Relaxed structures from a DFT study of the reaction RhCl(CO)* → RhCl* + CO* on Si-terminated MnP-type RhSi(011) (axes b < a < c) precovered with 3.8 Cl per nm²

They can include metastable forms and reference structures, such as a clean host or a free molecule. Learned potentials proposed many of the starting structures, and made any amorphous part.

A slab (Cl6Rh48Si48), relaxed in rev-vdW-DF2 with the first 48 atoms held:
102
Lattice="13.2151 0 0 -5.5688 11.9845 0 0 0 25" pbc="T T F"
Si 12.645 1.027 6
Si 5.431 1.414 6
Si 7.949 4.023 6
Si 0.735 4.41 6
Si 3.253 7.019 6
Si 9.255 7.406 6
Si -1.443 10.016 6
Si 4.559 10.403 6
Rh 10.353 0.718 6.726
Rh 1.421 2.201 6.726
Rh 5.657 3.714 6.726
Rh 9.94 5.197 6.726
Rh 0.961 6.71 6.726
Rh 5.244 8.194 6.726
Rh -3.735 9.707 6.726
Rh 0.548 11.19 6.726
Rh 3.475 0.243 6.992
Rh 7.711 1.756 6.992
Rh -1.221 3.239 6.992
Rh 3.015 4.752 6.992
Rh 7.298 6.235 6.992
Rh -1.681 7.748 6.992
Rh 2.602 9.231 6.992
Rh 6.838 10.744 6.992
Si 3.701 2.543 7.718
Si 9.702 2.93 7.718
Si -0.995 5.539 7.718
Si 5.006 5.926 7.718
Si 7.524 8.535 7.718
Si 0.31 8.922 7.718
Si 2.828 11.531 7.718
Si -4.386 11.918 7.718
Si 0.161 2.173 8.795
Si 6.162 2.559 8.795
Si 8.68 5.169 8.795
Si 1.466 5.556 8.795
Si 3.984 8.165 8.795
Si -3.23 8.552 8.795
Si -0.712 11.161 8.795
Si 5.289 11.548 8.795
Rh 6.848 0.35 9.521
Rh 11.084 1.863 9.521
Rh 2.152 3.346 9.521
Rh 6.388 4.859 9.521
Rh -2.544 6.343 9.521
Rh 1.692 7.856 9.521
Rh 5.975 9.339 9.521
Rh -3.004 10.852 9.521
Rh 4.232 1.393 9.712
Rh 8.432 2.932 9.719
Rh -0.458 4.388 9.711
Rh 3.74 5.923 9.713
Rh 8.061 7.386 9.714
Rh -0.955 8.926 9.715
Rh 3.363 10.384 9.727
Rh 7.56 11.92 9.71
Si 9.126 0.722 10.474
Si 1.936 1.079 10.479
Si 4.42 3.71 10.482
Si 10.462 4.074 10.468
Si -0.277 6.702 10.462
Si 5.767 7.07 10.482
Si 8.242 9.707 10.479
Si 1.06 10.07 10.479
Si 5.611 0.469 11.668
Si 11.669 0.826 11.706
Si 0.968 3.435 11.714
Si 6.957 3.822 11.716
Si 9.472 6.429 11.712
Si 2.315 6.777 11.675
Si 4.801 9.421 11.72
Si -2.423 9.829 11.717
Rh 3.304 0.196 12.211
Rh 7.72 1.582 12.216
Rh -1.377 3.189 12.196
Rh 3.034 4.575 12.211
Rh 7.141 6.177 12.207
Rh -1.68 7.592 12.191
Rh 2.447 9.152 12.235
Rh 6.861 10.581 12.205
Rh 0.706 1.158 12.441
Rh 9.224 4.142 12.426
Rh 4.544 7.142 12.45
Rh 8.831 8.622 12.437
Rh 4.149 11.62 12.445
Rh 5 2.635 12.453
Rh 0.301 5.624 12.454
Rh -0.151 10.166 12.495
Si 0.525 7.93 13.03
Si 1.857 11.347 13.036
Si 9.939 1.97 13.255
Si 2.714 2.331 13.287
Si 5.229 4.951 13.284
Si -1.985 5.316 13.258
Si 6.559 8.325 13.274
Si -4.172 10.946 13.278
Cl 10.175 1.783 15.312
Cl 2.441 2.539 15.336
Cl 5.542 4.792 15.331
Cl -2.223 5.564 15.308
Cl 6.286 8.535 15.322
Cl -3.886 10.79 15.329
